Calculated properties

With r²SCAN+D3(BJ)-ATM, we obtain for Zn3SSeTe (Cm) (+3.38% shear strain between [001] and [010]) a strain-induced change in total energy of 3.398 meV atom⁻¹ and a τ of 1.393 GPa.